Computed values

* Si dangling bond (backed by two Si and one Ge) with P in place of the Si near the interface of SiO2 on Si0.5Ge0.5(001) strained to Si, distance from interface 2 into the Si0.5Ge0.5: 0.8 Å: DFT (r2SCAN) (remark: one site in one model; shallow levels aren't counted) defect charge q stable over the whole Si0.5Ge0.5 bandgap 0.00 e